Simulation summary

| Formula | Space group | System | Theory | Work function φ [eV] |
|---|---|---|---|---|
| Rh₅Zn(101) surface | P4/mmm | 13.1 Å thick film | DFT (PBEsol) | 4.73 |